Simulation summary

## the aqueous cleavage of the Si-O bond of SiF3-OSi(OH)3 (a cluster model of SiO2) by acid hydrolysis with H3O⁺, 2 further explicit waters, etchant at 1 mol/L, associative path
ωB97M-V/SMD//B3LYP-D4 results
remark: this method missed its lab check; probably too high, as the hydronium must stay beside the bond
Gibbs free energy of the fourth intermediate (adduct) relative to the separated reactants at 25 °C: 61.4 kJ/mol
relative Gibbs energy of transition state 5 (Si–O scission, 25 °C, separated reactants = 0): 70.5 kJ/mol
Gibbs free energy of the product complex relative to the separated reactants at 25 °C: 47.9 kJ/mol